First-principles data

## TiNiB₂ (Pnma, No. 62)
PBE results
magnetic moment per atom: 0.00 μ_B/atom

## Ba₃Ti₂O₆(O₂) (P1, No. 1)
r2SCAN results
theoretical Eg: 2.04 eV

## Rb₂MgSiS₄ (C2, No. 5)
DD-r2SCANH with spin-orbit coupling results
smallest vertical gap relative to the band gap Eg, both from DD-r2SCANH: 0.01 eV

## LaRhC2 (P41)
PBE results
volume: 15.3 Å³ per atom

## FrAt (Pm3̄m, No. 221)
r2SCAN+rVV10 results
theoretical density: 6.88 g/cm3

## SrTaAsO₆ (P6̄c2, No. 188)
r2SCAN results
magnetic moment per atom: 0.00 μ_B/atom

## HfCu (Pm-3m)
PBE results
site magnetic moment (max.): 0.25 Bohr magnetons
saturation magnetisation μ_0M_s: 0.19 T
absolute spin polarisation at the Fermi level: 20 %
energy by which FM order is favored over the best competing order: 11 meV per magnetic atom

## CsCl-type LuIr
PBE results
theoretical density: 16.08 g/cm3
energy relative to the most stable decomposition products: -75 meV atom⁻¹
atomization energy per atom: 6.65 eV atom⁻¹
DOS at the Fermi level: 0.36 per eV per atom